{"formula": "Fe3 Ir1", "sg": "Pmmn", "xc": "r²SCAN", "electronic density of states at the Fermi level N(EF) [per eV per atom]": 0.69}
{"formula": "Ag1 Ir1 La2", "sg": "P2_1/m", "xc": "r²SCAN", "electronic density of states at the Fermi level N(EF) [per eV per atom]": 0.66}
{"formula": "Ag1 Ga2 Sr3", "sg": "Cmmm", "xc": "r²SCAN", "electronic density of states at the Fermi level N(EF) [per eV per atom]": 0.58}
{"formula": "Co2 Se3 Ta1", "sg": "P2_1/m", "xc": "r²SCAN+rVV10", "electronic density of states at the Fermi level N(EF) [per eV per atom]": 0.044}
{"formula": "Nb1 Ti3 Zn4", "sg": "Pmmm", "xc": "r²SCAN", "electronic density of states at the Fermi level N(EF) [per eV per atom]": 0.47}
{"formula": "Nb1 Ti1", "sg": "P4/nmm", "xc": "r²SCAN", "electronic density of states at the Fermi level N(EF) [per eV per atom]": 1.31}
{"formula": "Au1 Ba5 Ni1", "sg": "C2/c", "xc": "r²SCAN", "electronic density of states at the Fermi level N(EF) [per eV per atom]": 0.58}
{"formula": "C1 Ca2 Ga1 Ni2", "sg": "Immm", "xc": "r²SCAN", "electronic density of states at the Fermi level N(EF) [per eV per atom]": 0.40}
{"formula": "Au2 Ca2 Sn1", "sg": "C2/c", "xc": "r²SCAN", "electronic density of states at the Fermi level N(EF) [per eV per atom]": 0.29}
{"formula": "Mg4HfPt5", "sg": "P4/mmm", "xc": "r²SCAN", "electronic density of states at the Fermi level N(EF) [per eV per atom]": 0.39}
{"formula": "Ag1 La3 Mn4 O12", "sg": "P2", "xc": "r²SCAN+U", "electronic density of states at the Fermi level N(EF) [per eV per atom]": 0.12}
{"formula": "Bi1 Mg5 Rh6", "sg": "Cmmm", "xc": "r²SCAN", "electronic density of states at the Fermi level N(EF) [per eV per atom]": 0.34}
{"formula": "NbV2Sb", "sg": "Ama2", "xc": "r²SCAN", "electronic density of states at the Fermi level N(EF) [per eV per atom]": 0.40}
{"formula": "Au1 La2 Pt4 Si3", "sg": "P-4m2", "xc": "r²SCAN", "electronic density of states at the Fermi level N(EF) [per eV per atom]": 0.42}
{"formula": "Ag1 La3 Mg1", "sg": "Cmcm", "xc": "r²SCAN", "electronic density of states at the Fermi level N(EF) [per eV per atom]": 0.96}
{"formula": "YNi3ZnB", "sg": "P6/mmm", "xc": "r²SCAN", "electronic density of states at the Fermi level N(EF) [per eV per atom]": 0.37}